{"formula": "carbon diselenide", "sg": "Pnma, #62", "case": "external pressure of 8 GPa", "xc": "HSE06+D3", "first-shell C bond distance (max.) [Å]": 1.683, "(V − V_0)/V_0 [%]": -39.76}
{"formula": "C6H2Br2N2O", "sg": "P212121, #19", "case": "external pressure of 2 GPa", "xc": "HSE06+D3", "first-shell C bond distance (max.) [Å]": 1.428, "(V − V_0)/V_0 [%]": -13.06}